## disilicon dinitride oxide in Cmc2_1
r²SCAN, averaged at 300 K results
⟨m_h*⟩: 2.93 m_0